{"formula": "the gas-phase dissociative electron attachment e⁻ + InH3(NMe3) → InH3⁻ + NMe3", "xc": "ωB97M-V//ωB97X-D3(BJ)", "remark": "not checked against measurements", "thermochemical reaction threshold ΔE(0 K) [eV]": 0.41}
{"formula": "the gas-phase dissociative ionization e⁻ + nHexNH2 → CH3CH2CH2CH2CH2CH2 + NH2⁺ + 2 e⁻", "case": "parent molecule: hexylamine", "xc": "ωB97M-V//ωB97X-D3(BJ)", "thermochemical reaction threshold ΔE(0 K) [eV]": 14.74}
{"formula": "gas-phase dissociative electron attachment e⁻ + ScCp2 → ScCp⁻ + Cp", "xc": "ωB97M-V//ωB97X-D3(BJ)", "remark": "not checked against measurements", "thermochemical reaction threshold ΔE(0 K) [eV]": 3.90}
{"formula": "Br⁻ + TiClBr⁺ ion-pair channel of gas-phase TiClBr₂ under electron impact", "xc": "B2GP-PLYP-D3(BJ)//ωB97X-D3(BJ)", "remark": "not checked against measurements", "thermochemical reaction threshold ΔE(0 K) [eV]": 8.62}
{"formula": "ion-pair production in the gas phase (e + TiCl₄(NH₃) → NH₃⁺ + TiCl₄⁻ + e)", "xc": "ωB97M-V//ωB97X-D3(BJ)", "remark": "not checked against measurements", "thermochemical reaction threshold ΔE(0 K) [eV]": 7.67}
{"formula": "gas-phase electron-impact dissociative ionization e + SiCl₄ → SiCl₃⁺ + Cl + 2e", "xc": "r2SCAN-D4//ωB97X-D3(BJ)", "remark": "not checked against measurements", "thermochemical reaction threshold ΔE(0 K) [eV]": 12.51}
{"formula": "gas-phase ion-pair formation e⁻ + pyrrole → C4H4N⁺ (SMILES C1=C[N]C=C1) + H⁻ + e⁻", "xc": "ωB97M-V//ωB97X-D3(BJ)", "remark": "not checked against measurements; a ground state's spin is unsure", "thermochemical reaction threshold ΔE(0 K) [eV]": 12.29}
{"formula": "gas-phase electron-impact dissociative ionization InOF + e⁻ → InO⁺ (weakly bound complex) + F + 2e⁻", "xc": "B2GP-PLYP-D3(BJ)//ωB97X-D3(BJ)", "remark": "not checked against measurements", "thermochemical reaction threshold ΔE(0 K) [eV]": 12.87}
{"formula": "the gas-phase dissociative ionization e⁻ + PH2(iPr) → PH(iPr) + H⁺ + 2 e⁻", "xc": "PBE0-D3(BJ)//ωB97X-D3(BJ)", "remark": "not checked against measurements", "thermochemical reaction threshold ΔE(0 K) [eV]": 16.94}
{"formula": "gas-phase ion-pair formation e⁻ + MgCl(OiPr) → MgCl⁻ + OiPr⁺ (rearranged) + e⁻", "xc": "B2GP-PLYP-D3(BJ)//ωB97X-D3(BJ)", "remark": "not checked against measurements", "thermochemical reaction threshold ΔE(0 K) [eV]": 8.23}
{"formula": "the gas-phase dissociative electron attachment e⁻ + HfH3 → HfH2 + H⁻", "xc": "CCSD(T)//ωB97X-D3(BJ)", "remark": "not checked against measurements", "thermochemical reaction threshold ΔE(0 K) [eV]": 2.40}
{"formula": "gas-phase dissociative ionization e⁻ + Mo(NtBu)Me2 → Mo(NtBu)Me⁺ + CH3 + 2 e⁻", "xc": "ωB97M-V//ωB97X-D3(BJ)", "remark": "not checked against measurements", "thermochemical reaction threshold ΔE(0 K) [eV]": 9.04}